Simulation summary

r2SCAN meta-GGA run on monoclinic KLaNiN2 (P2/m) (remark: the magnetic order is undecided) finished: net magnetic moment μ = 0.01 μB/atom
r2SCAN+U run on orthorhombic Na2MgMoO4 (Pmn21) finished: E_form = -2.16 eV per atom
r2SCAN+rVV10 run on tetragonal Ba3Mn2As2Te2 (I4/mmm), (1 0 7) surface plane finished: surface energy = 0.63 J/m^2
r2SCAN meta-GGA run on rhombohedral SrCaSi2F12 (R-3m) finished: calculated band gap = 8.64 eV
r2SCAN meta-GGA run on trigonal TiFe3Ga2 (P-3m1) finished: theoretical density = 7.47 g cm⁻³, energy relative to competing phases = 113 meV atom⁻¹, atomization energy per atom = 4.21 eV per atom, density of states at the Fermi level = 0.80 per eV per atom
r2SCAN meta-GGA run on rhombohedral Th2Mn3Al (R-3m), (21-31) surface plane finished: surface energy = 1.53 J/m^2
r2SCAN meta-GGA run on orthorhombic tungsten(IV) oxide (Pbcn) finished: theoretical density = 10.97 g cm⁻³, atomization energy per atom = 6.60 eV per atom, density of states at the Fermi level = 0.169 per eV per atom; vs observed: WO2 (P21/c): density = 11 g/cm³; WO2 (monoclinic, P21/c): cohesive energy = 6.6854 eV per atom (0 K)
r2SCAN+rVV10 run on rhombohedral ordered InAs0.2P0.8 (R3m) finished: calculated band gap = 0.75 eV
r2SCAN meta-GGA run on IrCu2Ag (P-6m2) finished: theoretical density = 12.87 g cm⁻³, energy relative to competing phases = 142 meV atom⁻¹, atomization energy per atom = 4.30 eV per atom, density of states at the Fermi level = 0.54 per eV per atom
r2SCAN+rVV10 run on monoclinic Cu2HgRuSe4 (P21/c) finished: calculated minimum vertical gap between the valence and conduction bands = 0.62 eV
r2SCAN meta-GGA run on Sr2FeAuS4 (Cmcm) finished: volume per atom = 26.0 Å³/atom
r2SCAN meta-GGA run on monoclinic Sr2CoSe4 (Pc) finished: theoretical density = 5.12 g cm⁻³, energy relative to competing phases = 67 meV atom⁻¹, atomization energy per atom = 4.07 eV per atom, density of states at the Fermi level = 0.10 per eV per atom
r2SCAN+U run on orthorhombic SmCuO3 (Pnma) finished: compression modulus = 131 GPa
GW (G0W0 from HSE06) run on monoclinic ordered In0.5Ga1.5O3 (Cm) finished: calculated band gap = 4.36 eV; vs observed: In0.5Ga1.5O3 (alloy): band gap = 4.55 eV (film)
r2SCAN meta-GGA run on orthorhombic NbMn3Al8 (Pmmm) finished: net magnetic moment μ = 0.00 μB/atom
r2SCAN meta-GGA run on Ba2AgTaO5 (I4/mmm) finished: theoretical density = 7.43 g cm⁻³, energy relative to competing phases = 22 meV atom⁻¹, atomization energy per atom = 5.94 eV per atom
r2SCAN meta-GGA run on tetragonal ScCoPdSn (P4/nmm), (1 1 2) surface plane finished: surface energy = 1.46 J/m^2
HSE06 hybrid DFT run on Co2VO5 (Cc) finished: average altermagnetic spin splitting (HSE06) = 0.064 eV
r2SCAN meta-GGA run on AlTa3N6 (C2/m) finished: calculated minimum vertical gap between the valence and conduction bands = 1.62 eV
r2SCAN meta-GGA run on tetragonal NaZnBi (P4/nmm) finished: theoretical density = 6.38 g cm⁻³, atomization energy per atom = 1.89 eV per atom, density of states at the Fermi level = 0.115 per eV per atom
r2SCAN meta-GGA run on monoclinic Ge2TaO6 (P21/c) finished: E_form = -2.21 eV per atom
r2SCAN meta-GGA run on hexagonal ScZn2 (P63/mmc), (21-30) surface plane finished: surface energy = 1.50 J/m^2
r2SCAN meta-GGA run on W2Ni3B (P63/mmc) finished: E_form = -0.02 eV per atom
r2SCAN meta-GGA run on Ag2AlBO4 (P21/c) finished: E_form = -1.90 eV per atom